Computed values

ammonium carbamodithioate (space group Pca2_1, No. 29) by r²SCAN+rVV10 → ΔH_f -0.27 eV/atom
Cu4ZrTe4 (space group I-42m, No. 121) by r²SCAN+rVV10 → ΔH_f -0.36 eV/atom
ordered Ba0.5Ca0.5Ga2 (space group Imm2, No. 44) by r²SCAN → ΔH_f -0.53 eV/atom
Ba6P2ON (space group C2/m, No. 12) by r²SCAN+rVV10 → ΔH_f -1.33 eV/atom
CsHfS3 (space group C2/c) by r²SCAN+rVV10 → ΔH_f -1.61 eV/atom
Au6Zn2Al (space group C2/m, No. 12) by r²SCAN → ΔH_f -0.20 eV/atom
Li2CrO3 (space group C2/c) by r²SCAN+U → ΔH_f -2.25 eV/atom
C6H3N3O2S (space group P2_1/c, No. 14) by r²SCAN+rVV10 → ΔH_f 0.04 eV/atom
Pb7Bi4Se13 (space group C2/m, No. 12) by r²SCAN+rVV10 → ΔH_f -0.57 eV/atom
Sr2InGa2 (space group C2/m, No. 12) by r²SCAN → ΔH_f -0.53 eV/atom
ZrZn2Al5 (space group I4/mmm, No. 139) by r²SCAN → ΔH_f -0.17 eV/atom
Y2MgCo2 (space group C2/c, No. 15) by r²SCAN → ΔH_f -0.04 eV/atom
ZrCu4Zn8 (space group I4/mmm) by r²SCAN → ΔH_f -0.19 eV/atom
SrPbGeS4 (space group P21/m) by r²SCAN+rVV10 → ΔH_f -1.10 eV/atom
Ca3Dy2UN6 (space group C2/m, No. 12) by r²SCAN → ΔH_f -1.69 eV/atom
Dy2Ni3Si5 (space group Ibam) by r²SCAN → ΔH_f -0.82 eV/atom
Ca8InSn2 (space group C2/m, No. 12) by r²SCAN → ΔH_f -0.50 eV/atom
CuCr2O7·2H2O (space group P2_1/c, No. 14) by r²SCAN+U+rVV10 → ΔH_f -1.29 eV/atom
BaSrOTe (space group P4/nmm, No. 129) by r²SCAN+rVV10 → ΔH_f -2.53 eV/atom
ordered Ba1.5Sr0.5Au (space group C2/m, No. 12) by r²SCAN+rVV10 → ΔH_f -0.51 eV/atom
Sc2FeCo5B2 (space group P4/mbm, No. 127) by r²SCAN → ΔH_f -0.41 eV/atom
Sc2HfAu3 (space group Cmmm) by r²SCAN → ΔH_f -0.71 eV/atom
Ti3SCl7 (space group P3) by r²SCAN+U+rVV10 → ΔH_f -1.82 eV/atom
CrHfN2 (space group I4_1/amd, No. 141) by r²SCAN → ΔH_f -1.35 eV/atom
AgScS2 (space group C2/m, No. 12) by r²SCAN → ΔH_f -1.43 eV/atom
TaNb6Sn (space group Pm-3) by r²SCAN → ΔH_f -0.15 eV/atom
Tl3Cu3Ta2S8 (space group C2, No. 5) by r²SCAN+rVV10 → ΔH_f -0.76 eV/atom
Sc6BiAs3P2 (space group C2/m, No. 12) by r²SCAN → ΔH_f -1.46 eV/atom
Pt4CuAu (space group P4/mmm, No. 123) by r²SCAN → ΔH_f -0.03 eV/atom
Sr3Ga4Si2 (space group C2/m, No. 12) by r²SCAN → ΔH_f -0.59 eV/atom
cesium silicofluoride (space group Fm-3m, No. 225) by r²SCAN → ΔH_f -3.43 eV/atom; vs experiment: formation enthalpy = -2801 kJ/mol (298 K)
BaSrPdAl (space group R3m, No. 160) by r²SCAN+rVV10 → ΔH_f -0.45 eV/atom